Simulation summary

Formula  System  Method  Remark  Result
*SiF3N(CH3)2 → *N(CH3)2 + *SiF3 on the Si-terminated (112) facet of tetragonal-phase MoSi2  -  RPBE//rev-vdW-DF2  the reactant is unbound in this method, so this means little  E_a from the adsorbed reactant 0.77 eV
CHCHC* → CCHC* + H* on Rh(111) precovered with 4.0 C/nm²  1.01 nm² cell  optB88-vdW//rev-vdW-DF2  the same calculation in rev-vdW-DF2 missed its lab check on clean surfaces' barriers; the layer rearranges into a higher form than its reference, and a lower one may exist  E_a from the adsorbed reactant 0.84 eV; reverse activation energy relative to the separately adsorbed products 0.46 eV; change in transition-state energy from the clean surface, with both energies relative to the gas 0.58 eV
the reaction CHCHCH* → C2H2* + CH* on N/Ti-terminated TiN(100)  -  optB88-vdW//rev-vdW-DF2  the same calculation in rev-vdW-DF2 missed its lab check  E_a from the adsorbed reactant 1.96 eV
reaction P2* → 2 P* on Ru/Si-terminated CsCl-type RuSi(110)  -  r2SCAN+rVV10//rev-vdW-DF2  the same calculation in rev-vdW-DF2 missed its lab check  E_a from the adsorbed reactant 0.52 eV
elementary step Ta(CH2)(CH3)* + * → Ta(CH3)* + CH2* on Si-terminated TaSi2(10-12)  -  r2SCAN+rVV10//rev-vdW-DF2  the same calculation in rev-vdW-DF2 missed its lab check  E_a from the adsorbed reactant 1.16 eV
AlHI2* → AlI2* + H* on Al/Ni-terminated NiAl(110)  -  r2SCAN+rVV10//rev-vdW-DF2  the same calculation in rev-vdW-DF2 missed its lab check  E_a from the adsorbed reactant 0.07 eV; transition-state energy relative to the gas-phase reactant -2.43 eV
loss of one Br atom from adsorbed CH3Br to the Mo(321) surface, leaving CH3* and Br*  -  r2SCAN+rVV10//rev-vdW-DF2  the same calculation in rev-vdW-DF2 missed its lab check  E_a from the adsorbed reactant 0.13 eV; transition-state energy relative to the gas-phase reactant -1.05 eV
dissociation of Al(N(CH3)2)3I* into Al(N(CH3)2)3* and I* on Al-terminated θ-CuAl2(001)  -  r2SCAN+rVV10//rev-vdW-DF2  the same calculation in rev-vdW-DF2 missed its lab check  E_a from the adsorbed reactant 0.92 eV